r2SCAN+rVV10 gives a surface N atom (bonded to 5 Ta, and to Si of the adsorbate; 0.7 Å below the adsorbate-free surface's top heavy atom) beside intact adsorbed SiF4 on bare cubic TaN(100), distorted (coverage 0.65 per nm²) (remark: the thin slab distorts; the surface is metastable, as it has a lower form; partly dissociated, with a bond stretched by over 18%) a shortest N–Ta bond of 2.15 Å, a longest N–Ta bond length of 2.34 Å and a r(N_surf–Si_ads) of 2.20 Å.